First-principles data

compound  space group  system  theory  remark  result  measured
(11-20) hexagonal ordered Ta<sub>0.5</sub>Nb<sub>0.5</sub>C surface  No. 187  t<sub>film</sub> = 6.1 Å  PW91  doubtful: it includes the strain energy of another functional's geometry  surface energy 2.47 J/m²  -
trigonal intermetallic TiNi<sub>2</sub>Al<sub>3</sub>  No. 164  neutral antisite Al on the Ni sublattice, calculated in a cell of 24 atoms  LAK  -  density of states within about 0.4 eV of the Fermi level 0.628 states/eV per atom  -
trigonal SnSSe  No. 156  sheet, 1 layer thick  PBE0@PBE  -  calculated smallest direct gap 2.819 eV  -
tetragonal ordered PbTe<sub>0.5</sub>S<sub>0.5</sub>  No. 123  -  B3PW91  -  calculated band gap 1.08 eV  -
Mg3P2  P-3m1  -  DFT-PBE  doubtful: it includes the strain energy of another functional's geometry  energy of formation -0.66 eV per atom  Mg3P2 (Ia-3): formation enthalpy -464.6 kJ/mol (298 K, relative to white phosphorus)
CdI2-type zirconium ditelluride  -  Cl-for-Te substitution, 1/18 substitution  DFT (LDA)  -  density of states within about 0.4 eV of the Fermi level 0.352 states/eV per atom  -
orthorhombic SnPtTe<sub>4</sub> (tin platinum telluride)  No. 74  (110) surface, t<sub>film</sub> = 8.5 Å  DFT-PBEsol  -  work function 4.80 eV  -
tetragonal Pb<sub>2</sub>SnGeSe<sub>4</sub>  No. 123  -  DFT (LDA)  -  elastic Debye temperature 244.8 K  -